Calculated properties

PBEsol+D3 gives tetragonal ordered In0.6Al0.4N (I-4m2) a theoretical band gap of 0.61 eV. In experiments on In0.6Al0.4N (alloy, P63mc), the optical gap is 2.3 eV (film, 298 K, apparent gap, high residual carrier concentration, optical transmittance).